First-principles data

According to r2SCAN, Al on Zn's site next to interstitial O in InGaZnO4 (P2/m) (Ga and Zn ordered in rows, charge -1, on the O site with 2 Ga at 1.89 to 1.90 Å and 2 Zn at 1.99 to 2.34 Å) (remark: such values missed their lab check) has an initial-state O 1s core-level binding energy shift relative to the pristine crystal for an atom 3.1 Å from the defect center of -0.47 eV, an initial-state O 1s core-level binding energy shift relative to the pristine crystal for an atom 3.3 Å from the defect center of -0.81 eV, an O 1s binding energy shift from the defect-free crystal in the initial-state approximation, for one atom 3.7 Å from the defect centre (lower value of 2 site types at this distance) of -0.83 eV, an initial-state chemical shift of the oxygen 1s binding energy, referenced to the perfect lattice, for the atom with the higher value of 2 distinct kinds lying 3.7 Å from the centre of the defect of -0.60 eV and an initial-state O 1s core-level binding energy shift relative to the pristine crystal for an atom 5.7 Å from the defect center of -0.69 eV. According to r2SCAN, a Nb dopant on an Al site in sapphire (Al₂O₃) (charge +2) (remark: such values missed their lab check) has an initial-state O 1s BE shift vs. the perfect crystal (avg. of 3 atoms, 1.9 Å from defect center) of 2.15 eV, an initial-state O 1s BE shift vs. the perfect crystal (avg. of 3 atoms, 2.1 Å from defect center) of 1.59 eV and an initial-state O 1s BE shift vs. the perfect crystal (avg. of 3 atoms, 3.2 Å from defect center) of 0.88 eV. According to r2SCAN, a C dopant on a Si site complexed with a Ge dopant on a Si site in alpha-quartz SiO₂ (P3₂21) (charge 0) (remark: such values missed their lab check) has an initial-state O 1s core-level binding energy shift relative to the pristine crystal for an atom 0.7 Å from the defect center of 0.76 eV, an initial-state O 1s core-level binding energy shift relative to the pristine crystal for an atom 1.9 Å from the defect center of 0.59 eV, an initial-state O 1s core-level binding energy shift relative to the pristine crystal for an atom 2.3 Å from the defect center of 0.28 eV, an initial-state O 1s core-level binding energy shift relative to the pristine crystal for an atom 2.4 Å from the defect center of 0.57 eV, an initial-state O 1s core-level binding energy shift relative to the pristine crystal for an atom 2.5 Å from the defect center of 0.55 eV and an initial-state O 1s core-level binding energy shift relative to the pristine crystal for an atom 2.7 Å from the defect center of 0.21 eV. According to r2SCAN, a Pt dopant on an In site in bixbyite In₂O₃ (charge +1, on the In site with 6 O at 2.18 Å) (remark: such values missed their lab check) has an initial-state O 1s BE shift vs. the perfect crystal (avg. of 6 atoms, 2.0 Å from defect center) of 0.97 eV. According to r2SCAN, a C dopant on an O site complexed with a F dopant on an O site in ZrHfO₄ (Pc) (polar orthorhombic phase, Hf and Zr in alternate (001) planes, charge -3, on the O site with 2 Hf at 2.12 to 2.24 Å and 2 Zr at 2.15 to 2.26 Å and the O site with 2 Hf at 2.04 to 2.13 Å and 1 Zr at 2.17 Å) (remark: such values missed their lab check) has an initial-state O 1s core-level binding energy shift relative to the pristine crystal for an atom 4.0 Å from the defect center of -0.44 eV, an initial-state O 1s core-level binding energy shift relative to the pristine crystal for an atom 4.1 Å from the defect center of -0.57 eV, an initial-state O 1s core-level binding energy shift relative to the pristine crystal for an atom 4.2 Å from the defect center of -0.34 eV and an initial-state O 1s core-level binding energy shift relative to the pristine crystal for an atom 4.3 Å from the defect center of -0.63 eV. According to r2SCAN, a C dopant on an O site complexed with a S dopant on an O site in m-HfO₂ (charge -2, on the O site with 4 Hf at 2.14 to 2.25 Å and the O site with 3 Hf at 2.04 to 2.14 Å) (remark: such values missed their lab check) has an initial-state ΔEB(O 1s), defective minus perfect crystal, for a single atom 4.0 Å from the defect centre (highest signed value of 3 site types there) of -0.36 eV. According to r2SCAN, an interstitial N atom in monoclinic Ga₂O₃ (charge +3) (remark: such values missed their lab check; metastable, as the same atoms form a lower defect) has an initial-state O 1s core-level binding energy shift relative to the pristine crystal, averaged over 2 atoms at 1.4 Å from the defect center (lower value of 2 inequivalent site types at that distance) of 3.17 eV, an initial-state chemical shift of the oxygen 1s binding energy, referenced to the perfect lattice, for the atom with the higher value of 2 distinct kinds lying 1.4 Å from the centre of the defect of 3.64 eV, an initial-state O 1s core-level binding energy shift relative to the pristine crystal for an atom 2.6 Å from the defect center of 1.06 eV, an initial-state O 1s BE shift vs. the perfect crystal (avg. of 2 atoms, 2.7 Å from defect center) of 1.06 eV, an initial-state O 1s core-level binding energy shift relative to the pristine crystal for an atom 3.0 Å from the defect center of 1.18 eV and an initial-state O 1s BE shift vs. the perfect crystal (avg. of 2 atoms, 3.4 Å from defect center) of 0.90 eV.